First-principles data

Q: What does SevenNet-0+D3(BJ) (machine-learned potential) give for substitutional antimony on the tin site (site 2 of 2) in K3AuSn4 (Pmmn, no. 59) (1 in 16)?
A: The substitution energy is -0.09 eV.

Q: What does MACE-MPA-0 (machine-learned potential) give for the neutral gold self-interstitial in AuCu5Sn5Bi (P1, no. 1) (24-atom cell, from the pure elements)?
A: The defect formation energy is 0.37 eV.

Task: estimate the HSE06 hybrid DFT result for a neutral Zr-on-Al antisite (site 1 of 2) in PbAl2ZrO6 (R3) (70-atom cell).
Answer: calculated widest gap near the Fermi level 2.806 eV, calculated gap between filled and empty levels 1.443 eV, net spin moment of the cell 1 μB and largest spin moment on one atom 0.181 μB

Task: estimate the DFT (PBEsol) result for B1 lead(II) sulfide.
Answer: median energy of the optical transitions 2.645 eV

Q: What does PET-OMat-S+D3(BJ) (machine-learned potential) give for a sheet of ZrSnS3Se (Pmn21, no. 31) (3 layers)?
A: The cleavage energy is 0.37 J/m2.

Task: estimate the DFT (PBEsol) result for Se substituting for F in BaZnCO3F2 (P63/m) (1 in 12).
Answer: net spin moment of the cell 1 μB and largest spin moment on one atom 0.492 μB

Q: What does HISS give for the NaLiZnO2 (100) surface (C2/m, no. 12) (15.8 Å film)?
A: The electron affinity is 1.39 eV.

Task: estimate the rev-vdW-DF2 result for substitutional tin on the platinum site (11-fold site) in Pt2Si (diplatinum silicide) (P31m, no. 157) (1 in 18).
Answer: density of states within about 0.4 eV of the Fermi level 0.244 states/eV per atom

Task: estimate the PET-OMat-S (machine-learned potential) result for Ti4Mo2NiRh (P4/mmm, no. 123).
Answer: volume 14.9 Å³/atom

Task: estimate the DFT (PBEsol) result for Ag2GeS2Se (Cmc21).
Answer: bulk modulus 61 GPa

Task: estimate the HISS result for the (11-20) surface of La2CoAlO6 (R-3) (8.0 Å film).
Answer: calculated band gap 3.98 eV

Q: What does SevenNet-l3i5 (machine-learned potential) give for substitutional antimony on the cadmium site in Cd2ZnO3 (Imm2, no. 44) (1 in 10)?
A: The substitution energy is 0.18 eV.